First-principles data

| crystal | functional | energy given off on taking up O2 [eV per molecule] | mass that the first step takes up as O2 [%] |
|---|---|---|---|
| spinel HgIn₂S₄ | r2SCAN+rVV10 | 3.98 | 34.4 |